Within r²SCAN-D4//ωB97X-D3(BJ), the gas-phase dissociative ionization e⁻ + SnMe(OMe)3 → SnMe(OMe)2 + OCH3⁺ (rearranged) + 2 e⁻ (remark: not checked against measurements) is found to have a 0 K thermochemical limit for the reaction of 10.41 eV.

Within r²SCAN+rVV10//rev-vdW-DF2, the reaction SiClI2* → SiClI* + I* on Si-terminated NiSi2(111) (remark: not checked against measurements) is found to have a surface reaction energy ΔE, each adsorbate in its own cell of -0.04 eV.

The reaction Si2H6(g) → Si2H5* + H* (dissociative adsorption; Si2H5 goes to the P atom and H to the Si atom) at the two atoms of one dimer (bare Si and bare P) on clean Si(001)-2×1 (2.36 nm² cell) was studied in transition-state theory on rev-vdW-DF2//r²SCAN+rVV10 (remark: r2SCAN+rVV10 missed its lab check on barriers), where its lg(k/s⁻¹), adsorbed state → TS, at 800 °C equals 9.6 and its lg(k/s⁻¹), adsorbed state → TS, at 1000 °C equals 10.0.

Within r²SCAN, H_i in a-In-Zn-O (In:Zn = 1:2) (N = 156 atoms, sample 3, EF − E_CBM = 0, with respect to ½H2) (remark: a learned potential made the glass; not checked against measurements) is found to have a formation energy of the energetically most favourable site, charge +1 of -1.56 eV and a most-stable-site formation energy (charge -1, only hydridic H counted at -1) of 0.91 eV.

the Mo2N(001) slab (β phase, Mo/N termination) with MoOBr2 adsorbed was studied in optB88-vdW//rev-vdW-DF2 (remark: the same calculation in rev-vdW-DF2 missed its lab check; some starts fell apart, so it may be short-lived), where its Ead (negative = bound) equals -4.83 eV and its ΔE_form (ref. Mo(s), HBr(g), H2O(g), H2(g)) equals -4.21 eV.

Within DD-PBE0 on HSE06 geometries, C_i in 4H-SiC (4H polytype, charge +1, spin 1/2, about C1 symmetry, nucleus: Si with 4 C at 1.83 to 1.87 Å, 1.83 Å from the atom with the most spin) (remark: the isotropic part lacks core polarization) is found to have an isotropic HFCC of ²⁹Si of -19.3 MHz and an axial spin-dipolar term b of the ²⁹Si A-tensor (A∥ = a_iso + 2b) of -2.65 MHz.

Within HSE06 on r²SCAN+rVV10 geometries, Hf0.5Zr0.5O2:Mg (Pca2₁, 6.25% cation-site substitution, 3.12% of O sites vacant for charge balance) (stress-free, single Hf15Zr15Mg2O62 special quasirandom structure, collective polarization reversal through the nonpolar tetragonal intermediate) (remark: not checked against measurements; the tetragonal structure is distorted) is found to have a barrier height for polarization switching of 33.3 meV per formula unit.

The reaction Mo(MeCp)(CO)2(NO) → O* + C8H7MoNO2* (Mo(MeCp)(CO)2(NO) = dicarbonyl(methylcyclopentadienyl)(nitrosyl)molybdenum) on clean (100) surface of TiN (A = 1.16 nm² per cell) was studied in r²SCAN+rVV10 (remark: not checked against measurements), where its reaction energy with the products still adsorbed and the surface annealed, referenced to the separated reactants equals -4.46 eV.

CH2C(O)O_ads on nickel (111) was studied in r²SCAN+rVV10//rev-vdW-DF2 (remark: the same calculation in rev-vdW-DF2 missed its lab check), where its formation energy relative to CH4(g), H2O(g) and H2(g) equals 2.42 eV.

Within optB88-vdW//rev-vdW-DF2, the reaction Al(N(CH3)2)I* → AlI* + N(CH3)2* on Al-terminated θ-CuAl2(001) (remark: the same calculation in rev-vdW-DF2 missed its lab check) is found to have a forward barrier Ea,fwd, referenced to the adsorbed reactant of 1.04 eV.

An ordered monolayer of the thiol C2H6S (R-SH → RS* + ½ H2, R = ethyl) on Cu(111) (clean surface) (areal density 3.64 nm⁻², 1-molecule supercell) was studied in BEEF-vdW on rev-vdW-DF2 geometries (remark: not checked against measurements), where its work function of the unfunctionalized surface equals 4.98 eV.

Within r²SCAN, V_As in zincblende GaAs (F-43m, #216) (charge state +1) (remark: the vacancy's electrons may be shared out unevenly) is found to have a mean QTAIM charge q(Ga) of 2 atoms 2.0 Å from the centre of the defect of 0.43 e, an atoms-in-molecules (AIM) charge of one gallium atom 2.8 Å from the defect's center of 0.59 e, an atoms-in-molecules (AIM) charge of one gallium atom 2.9 Å from the defect's center of 0.61 e, a mean QTAIM charge q(As) of 2 atoms 3.8 Å from the centre of the defect of -0.64 e, a mean QTAIM charge q(As) of 2 atoms 3.9 Å from the centre of the defect of -0.65 e and a mean QTAIM charge q(As) of 6 atoms 4.0 Å from the centre of the defect of -0.66 e.